With DFT-HSE06, we obtain for an O vacancy with added NH near the interface of SiO2 on the polar faces of 4H-SiC (0.7 Å into the amorphous SiO2 from interface 2, the C face, (000-1), of 4H-SiC against SiO2) (remark: one site in one model; its rebonding leaves an atom further out short of a bond) a net magnetic moment (spin only) in charge state -1 of 1 Bohr magnetons and a Hirshfeld spin moment of the C atom carrying the most spin, charge state -1 of 0.54 Bohr magnetons.